Calculated properties

| compound | case | functional | remark | result |
|---|---|---|---|---|
| In-Ga-Zn oxide (amorphous, 1:3:6 metal atomic ratio) | O atom (bonded to 2 Ga and 2 Zn; 3.25 Å from the defect) at an O vacancy (charge +2; the missing O was bonded to 4 Zn; nearest metals Zn at 2.1 Å, Zn at 2.6 Å, Zn at 2.8 Å, Zn at 2.9 Å and Ga at 3.5 Å) | HSE06 on r2SCAN geometries | such values missed their lab check; a learned potential made the glass | ¹⁷O quadrupole coupling C_Q (eQV_zz/h) 3.32 MHz |
| zinc oxide | Cu(Zn)-Li(Zn) complex, charge 0, spin 1, about Cs symmetry, nucleus: Cu with 4 O at 1.85 to 1.92 Å, part of the defect and with the most spin | DD-PBE0 on HSE06 geometries | - | ∫(ρ↑ − ρ↓) dV over the atom's Voronoi cell 0.990 electrons |
| dissociation of adsorbed SiH₃Cl into SiH₃* and Cl* on Si-terminated MoSi₂(112) (tetragonal phase) bearing 9.7 CO per nm² | A = 1.24 nm² | harmonic transition-state theory on rev-vdW-DF2 | this method missed its lab check on clean surfaces' barriers; the layer has a lower arrangement that the search missed; the surface itself rearranges; counts from the reactant's rearranged layer; the top may be too high, as its layer is in a higher form than the reactant's; may include a further rebuilding of the surface; only an estimate, as no saddle converged | log10 of the reactive uptake coefficient at 300 °C, excluding site blocking by the layer -18.6 |
| SiH₂Cl₂/C54-TiSi₂(111) (Si termination, C₆H₆ precoverage 1.7 nm⁻²) | A = 1.82 nm² | RPBE//rev-vdW-DF2 | the same calculation in rev-vdW-DF2 missed its lab check on clean surfaces; it may split as it lands | chemisorption or physisorption energy (negative if bound) 0.27 eV |
| normal-density amorphous SiO₂ generated by bond switching | one HF molecule | rev-vdW-DF2 on r2SCAN+rVV10 geometries | not checked against measurements; the glass is a bond-switching model | binding energy at the deepest site in the host (free gas as zero, negative if bound, median across 5 cells) -0.48 eV |
| gas-phase dissociative ionization e⁻ + Fe(dmbd)(CO)3 → Fe(dmbd)(CO)2⁺ + CO + 2 e⁻ | dmbd: 2,3-dimethylbutadiene | ωB97M-V//ωB97X-D3(BJ) | not checked against measurements; far from the other functionals; the double hybrid and the other functionals disagree; a ground state's spin is unsure | reaction threshold energy from thermochemistry at 0 K 8.05 eV |
| gas-phase protolysis MoH2Cp2 + (CH3)3CNH2 → MoH((CH3)3CNH)Cp2 + H2 | - | PW6B95-D3(BJ)//ωB97X-D3(BJ) | the same calculation in ωB97M-V missed its lab check on transition metals' reaction enthalpies | ΔH_rxn at 298 K 63.6 kJ/mol |
| α-alumina | Zr(Al)-Zr(Al) complex, charge -1, spin 1/2, about Ci symmetry, nucleus: Al with 6 O at 1.83 to 2.11 Å, 2.77 Å from the atom with the most spin, mean of 2 alike | r2SCAN on HSE06 geometries | the isotropic part lacks core polarization | ²⁷Al isotropic hyperfine coupling constant 5.63 MHz; ²⁷Al anisotropic hyperfine constant b (A∥ = a + 2b) 0.71 MHz |
| Ga₂O₃ (amorphous) | Ga atom (bonded to 5 O; 2.89 Å from the defect) at interstitial H (charge +1; as a hydroxyl; nearest metals Ga at 2.5 Å, Ga at 2.5 Å, Ga at 2.8 Å, Ga at 2.9 Å and Ga at 3.2 Å) | r2SCAN | such values missed their lab check; a learned potential made the glass; includes a lasting rearrangement of the glass | ⁷¹Ga quadrupole coupling constant (C_Q) 16.8 MHz; electric field gradient asymmetry parameter 0.57 |
| overall reaction MoCl₅(g) + (5/6) Al(CH₃)₃(g) → Mo(s) + (5/6) AlCl₃(g) + (5/2) CH₃Cl(g) | - | CCSD(T) with measured sublimation enthalpies | - | ΔH_rxn(298 K) -2.86 eV |
| beta-silicon nitride | Pd(Si), charge 0, spin 1, about C1 symmetry, nucleus: N with 2 Si at 1.71 to 1.72 Å and 1 Pd at 1.88 Å, 1.88 Å from the atom with the most spin | r2SCAN on HSE06 geometries | the ground state is unsure; in a test radical the isotropic part was over 25% off the all-electron value | isotropic part of the nitrogen-14 hyperfine tensor 10.8 MHz; nitrogen-14 anisotropic hyperfine parameter (A∥ − a)/2 6.17 MHz |
| a-GaZnO (Ga:Zn = 2:1) | Ga atom (bonded to 5 O at 1.86 to 2.10 Å), defect-free quenched configuration #3 | r2SCAN with semicore states | such values missed their lab check; a learned potential made the glass | ⁷¹Ga quadrupole coupling constant (C_Q) 18.3 MHz |